Calculated properties

| Crystal | Space group | System | Functional | Remark | Result |
|---|---|---|---|---|---|
| CdZn2SSe2 | #119 | v(Se)⁰ center, 30-atom supercell | DFT-HSE06 | - | theoretical largest spacing between adjacent energy levels near the Fermi level 2.339 eV; theoretical energy separation between the highest filled and lowest empty states 2.339 eV |
| Ti2VSi3 | #38 | - | DFT-PBEsol | - | bulk elastic modulus 161 GPa |
| C15 LuRh2 | - | Lu(Rh)⁰ center, 24-atom supercell | HISS | - | electronic DOS in a window of about ±0.4 eV centered on the Fermi energy 0.575 states/eV per atom |
| In3AlP3As | Pmm2 | neutral P-on-Al antisite, 32-atom cell | HSE03 | - | theoretical largest spacing between adjacent energy levels near the Fermi level 0.522 eV; theoretical energy separation between the highest filled and lowest empty states 0.522 eV |
| SrPdZnGa | R3m | Hf substituting for Sr, 1 in 8 | DFT-PBEsol | - | electronic DOS in a window of about ±0.4 eV centered on the Fermi energy 0.476 states/eV per atom |
| Na2PtSe2 | Cmc21 | - | DFT-HSE06 | - | theoretical electronic band gap 1.85 eV |
| MgMn2Pd5 | I4/mmm | neutral Mg vacancy, 32-atom cell | DFT-HSE06 | - | electronic DOS in a window of about ±0.4 eV centered on the Fermi energy 0.194 states/eV per atom; total spin magnetic moment of the cell 0.000 Bohr magnetons; maximum site-projected spin moment 4.431 Bohr magnetons |
| In4Ga4As5Sb3 | #38 | Te(Sb) center (site 2 of 2), sublattice concentration 1/6 | DFT-r2SCAN | - | lattice parameter a 4.299 Å; length of lattice vector b 8.619 Å; c-axis lattice parameter 24.32 Å; average distance from the dopant site to its 4 nearest neighbors 2.823 Å; ΔV/V (per-atom volumes) 1.014 % |
| Nb3Mo3CN5 | #156 | C(N)⁰ center (site 5 of 5), 48-atom supercell | MS-B86bl | - | electronic DOS in a window of about ±0.4 eV centered on the Fermi energy 0.435 states/eV per atom |
| ScNbP(0 1 0) slab | #62 | slab thickness = 7.1 Å | PET-OMAD-S (machine-learned potential) | - | surface energy γ 2.09 J m⁻² |
| RhNi3Al4 | P4/mmm | - | WC | - | theoretical electronic band gap 0.00 eV |
| NbWMo2C2 | #4 | v(Mo)⁰ center (site 1 of 2), 24-atom host supercell, chemical potentials taken from the elemental phases | vdW-DF-C09 | doubtful: it includes the strain energy of another functional's geometry | defect formation energy 3.58 eV |
| cubic TiAl3 | - | - | rev-vdW-DF2 | - | electronic DOS in a window of about ±0.2 eV centered on the Fermi energy 0.583 states/eV per atom; mean Fermi velocity ⟨v_F⟩ 5.104 10⁵ m/s |
| SnGe2STe2 | #6 | As(S) center (next to 4 Ge and 2 Sn), sublattice concentration 1/4 | DFT-r2SCAN | doubtful: the cells may differ in a second way, such as a distortion that only some of them made, so their differences needn't come from the stated change | lattice parameter a 7.135 Å; length of lattice vector b 4.117 Å; c-axis lattice parameter 11.16 Å; average distance from the dopant site to its 6 nearest neighbors 2.875 Å; ΔV/V (per-atom volumes) -4.437 % |
| MgCdZn2Te4 | Amm2 | In substituting for Zn, 1 in 8 | PET-OMat-S (machine-learned potential) | - | substitution energy E_sub 0.64 eV |
| Ti2TaMn(1 1 0) slab | #123 | slab thickness = 16.8 Å | DFT-HSE06 | - | theoretical electronic band gap 0.00 eV |